Within r2SCAN+D3(BJ), In4Sn4BiSb3 (P-43m) (remark: doubtful: it includes the strain energy of another functional's geometry) is found to have an InSnBi–InSnSb mixing energy (F-43m endmembers as reference) of -1.678 meV atom⁻¹.